Simulation summary

| formula | space group | system | functional | remark | result |
|---|---|---|---|---|---|
| 4H-silicon carbide | - | P on the C site neighboring Ti on the Si site (P(C)–Ti(Si)), 4H polytype, charge 0, spin 1/2, on the quasi-cubic site of C and the quasi-cubic site of Si, about Cs symmetry, nucleus: Ti with 4 C at 1.97 to 2.40 Å, 1 P at 2.36 Å and 1 Si at 2.63 Å, part of the defect and with the most spin | HSE06 | transition-metal guests' couplings missed their lab check; not fully relaxed; the orbital term is left out, and may be large | axial ⁴⁷Ti hyperfine coupling b (A∥ = a + 2b) 11.4 MHz |
| Ru(CO)5 adsorbed on the C2H5-precovered Al-terminated RuAl(100) surface (5.0 C2H5/nm²) | - | surface cell area 1.61 nm² | RPBE//rev-vdW-DF2 | a rough estimate, and no saddle | energy to press the molecule through the layer, relative to the gas 3.26 eV |
| reaction Ru(C6H6)(chd)* → Ru(cyclo[CH2CHCHCHCHCH])(C6H6)* + H* on Ru(10-11) | - | chd: 1,3-cyclohexadiene | rev-vdW-DF2 | - | C-H distance in the transition state (breaking bond) 1.44 Å; magnitude of the transition state's imaginary frequency (rigid slab) 732 cm-1; net Bader charge on the adsorbate in the transition state -0.06 e; zero-point correction to the forward barrier -0.20 eV |
| baddeleyite-type hafnium oxide | - | N on the O site neighboring N on the O site (N(O)–N(O)), at O sites with 3 Hf neighbors (average 2.08 Å) and 3 Hf neighbors (average 2.08 Å), spin moment 1 μB in the +3 charge state and 2 μB in the +2 charge state, with the +3 charge state in a metastable structure | r2SCAN + one-dimensional multiphonon theory with HSE06 coupling | it has rearranged away from the named sites; the spin is unsure; from an extrapolated curve; other routes probably dominate; such values missed their lab check badly, and real capture can be far faster | direct multiphonon capture cross-section at 300 K (electron capture at charge +3) 1.4e-22 cm² |
| α-cristobalite SiO2(101) with 4.9 Q3 silanols (single Si-OH) per nm² | - | reaction O-Ni(acac)* + H2 → O-NiH* + Hacac (co-reactant's ligand exchange; following O-H* + Ni(acac)2 → O-Ni(acac)* + Hacac; the grafted Ni is bonded to one O and one OH of the surface), 1.63 nm² surface cell | transition-state theory on ωB97M-V//r2SCAN+rVV10 | r2SCAN+rVV10 missed its lab check on barriers; the products lie above the transition state | log10 of the rate of crossing the barrier in s⁻¹ (from the gas at 1 Torr, per free site, 100 °C) -16.6; log10 of the rate of crossing the barrier in s⁻¹ (from the gas at 1 Torr, per free site, 200 °C) -12.4; log10 of the rate of crossing the barrier in s⁻¹ (from the gas at 1 Torr, per free site, 300 °C) -9.6; log10 of the rate of crossing the barrier in s⁻¹ (from the gas at 1 Torr, per free site, 400 °C) -7.7 |
| amorphous Ga-Zn oxide (Ga:Zn = 5:1) | - | Ga atom (neighbours O at 1.87, 1.91, 1.93, 1.97 and 1.98 Å; nearest metal Ga at 2.82 Å), defect-free, quenched sample 7 | r2SCAN | not checked against measurements; a learned potential made the glass | initial-state Ga 1s binding-energy shift (relative to its element's mean in the defect-free film) 0.10 eV |
| monoclinic ZrO2 | P21/c | Nb on Zr's site, net spin 1 μB at charge 0 and 2 μB at charge -1 | DD-r2SCAN | such barriers missed their lab check, and real ones can be far lower | Marcus capture barrier (electron capture at charge 0) 0.03 eV |
| amorphous indium gallium zinc oxide with an atomic ratio of In:Ga:Zn = 4:1:1 | - | O atom (bonded to 1 In and 2 Ga; 2.92 Å from the defect) at interstitial H (charge -1; as a hydroxyl; nearest metals In at 2.4 Å, Ga at 2.5 Å, In at 2.5 Å, In at 2.6 Å and Zn at 2.7 Å) | HSE06 on r2SCAN geometries | such values missed their lab check; a learned potential made the glass; it may ionize in a larger cell; metals trap two of the electrons, and in HSE06 such forms are almost never as stable as charge +1; includes a lasting rearrangement of the glass | quadrupole coupling C_Q of ¹⁷O 4.86 MHz |